| compound | symmetry | method | result |
|---|---|---|---|
| Li2ReCl6 | Pnnm | r2SCAN | m<sub>h</sub>* (∥ c) 7.1 mₑ; hole effective mass along [100] 20 mₑ; hole effective mass along [010] 27 mₑ |
| ZrCoBr<sub>6</sub> | C2/c | r²SCAN+U+rVV10 | hole effective mass along [100] 2.6 mₑ; hole effective mass along [010] 3.1 mₑ; m<sub>h</sub>* (∥ c) 17 mₑ |
| C<sub>6</sub>H<sub>10</sub>N<sub>4</sub> | P2<sub>1</sub>/c | r²SCAN+rVV10 | hole effective mass perpendicular to the bc plane 1.2 mₑ; hole effective mass along [010] 3.0 mₑ; m<sub>h</sub>* (∥ c) 8.5 mₑ |
| copper(II) selenate | C222<sub>1</sub> | r2SCAN | hole effective mass along [010] 2.8 mₑ; m<sub>h</sub>* (∥ c) 3.6 mₑ; hole effective mass along [100] 15 mₑ |
| Sr2FeAs2O6 | C2/m | r²SCAN+U | hole effective mass along [010] 6.1 mₑ; m<sub>h</sub>* (∥ c) 40 mₑ |
| C<sub>21</sub>H<sub>18</sub>O<sub>7</sub> | P1 | r²SCAN+rVV10 | hole effective mass along [100] 4.6 mₑ |
| CdBaGeSe<sub>4</sub> | Ama2 | r²SCAN+rVV10 | hole effective mass along [010] 0.63 mₑ; hole effective mass along [100] 1.2 mₑ; m<sub>h</sub>* (∥ c) 1.3 mₑ |
| NaAgBi2S4 | I-4m2 | r2SCAN | hole effective mass m<sub>h</sub>* in the (001) plane 0.41 mₑ; m<sub>h</sub>* (∥ c) 5.8 mₑ |
| C<sub>6</sub>H<sub>10</sub>O<sub>5</sub> | C2 | r²SCAN+rVV10 | m* of holes at 5° from the a-axis 2.0 mₑ; m<sub>h</sub>* (5° from c*) 2.7 mₑ; hole effective mass along [010] 13 mₑ |
| BaSbSe<sub>2</sub>F | P-1 | r²SCAN+rVV10 | hole effective mass at 9° from [1−10] 1.9 mₑ; hole effective mass at 8° from [110] 2.6 mₑ; hole effective mass m<sub>h</sub>* normal to the (001) plane 19 mₑ |
| NiHg<sub>2</sub>TeO<sub>6</sub> | R-3 | r²SCAN+U | hole effective mass m<sub>h</sub>* in the (001) plane 1.8 mₑ; m<sub>h</sub>* (∥ c) 3.5 mₑ |
| KNa<sub>2</sub>P<sub>3</sub>O<sub>6</sub>N<sub>3</sub>H<sub>3</sub>·2H<sub>2</sub>O | P-1 | r2SCAN | hole effective mass at 5° from [110] 33 mₑ |